{"formula": "a-InGaZnO4 (cooling rate 3 K/ps)", "case": "Ga atom (bonded to 4 O at 1.82 to 1.88 Å), quenched sample no. 4, free of defects", "xc": "r2SCAN with semicore states", "remark": "such values missed their lab check; a learned potential made the glass", "quadrupole coupling C_Q of ⁷¹Ga [MHz]": -16.0}